First-principles data

Calculations on (Sn_Ga + F) near the a-SiO2/a-InGaZnO4 interface (model 2) (6.3 Å into the a-InGaZnO4 from interface 1) with DFT (r2SCAN) (remark: one site in one model; includes a wider rearrangement of the stack; not checked against measurements) yield an Eb(F) at EF = EV of a-InGaZnO4 (vs. free F atom, Eb > 0 means bound) of 2.53 eV, an energy required to remove the F atom to a free atom, with the Fermi level at midgap of amorphous InGaZnO4 of 3.28 eV and a detachment energy of fluorine as a free atom when the Fermi level lies at the conduction band edge of amorphous InGaZnO4 of 4.04 eV.